Calculated properties

With transition-state theory on rev-vdW-DF2//r²SCAN+rVV10, we obtain for the reaction [S]* + Mo(MeCp)(CO)2(NO) → [S]Mo(MeCp)(CO)(NO)* + CO (Mo(MeCp)(CO)2(NO) = dicarbonyl(methylcyclopentadienyl)(nitrosyl)molybdenum) at a full inhibitor layer of butanethiol (bound by BuSH → C4H9* + S* + ½ H2; 2.7 per nm²) on bare W(110) (1.48 nm² cell, gas at 10 Pa) (remark: not checked against measurements; with estimated vibrations) a log10 k_fwd (k_fwd in s⁻¹, adsorbed reactant) at 250 °C of -6.1.
Calculations on the reaction Hf(NEtMe)4 → Hf(NEtMe)3* + NEtMe* (Hf(NEtMe)4 = tetrakis(ethylmethylamido)hafnium) on a-Ta2O5 with a surface OH coverage of 4.7 per nm² (1.27 nm² cell, gas at 10 Pa) with transition-state theory on optB88-vdW//r²SCAN+rVV10 (remark: r2SCAN+rVV10 missed its lab check on sticking probabilities; crowded by its periodic images; one patch of a glass that a learned potential made; other bonds change too; the slab has a lower form; with estimated vibrations) yield a log10 k_fwd (k_fwd in s⁻¹, adsorbed reactant) at 250 °C of 6.3.
Calculations on the reaction HfI4 → HfI3* + I* at a full inhibitor layer of butylphosphonic acid (bound by BuPO3H2 → PC4H10O3* + ½ H2; 5.7 per nm²) on clean (0001) facet of Ru (1.57 nm² cell, gas at 10 Pa) with transition-state theory on optB88-vdW//r²SCAN+rVV10 (remark: not checked against measurements; from a constrained structure, not a true saddle; the inhibitors move aside, over an unknown barrier; the reference layer relaxed to a lower form; with estimated vibrations) yield a log10 k_fwd (k_fwd in s⁻¹, adsorbed reactant) at 250 °C of -54.7.
Calculations on the reaction [C5H15N2Si]* + Ru(tmm)(CO)3 → [C5H15N2Si]Ru(tmm)(CO)2* + CO (Ru(tmm)(CO)3 = tricarbonyl(trimethylenemethane)ruthenium) at a full inhibitor layer of tris(dimethylamino)(methyl)silane (bound by SiMe(NMe2)3 + H* → SiC5H15N2* + C2H7N; 0.7 per nm²) on methylated amorphous SiO2 (a model of SiOCH), with 2.8 Si-CH3 and 1.4 OH per nm² (1.45 nm² cell, gas at 10 Pa) with transition-state theory on rev-vdW-DF2//r²SCAN+rVV10 (remark: not checked against measurements; an unconfirmed saddle; one patch of a glass that a learned potential made; the slab may have a lower form; with estimated vibrations) yield a log10 k_fwd (k_fwd in s⁻¹, adsorbed reactant) at 250 °C of -6.0.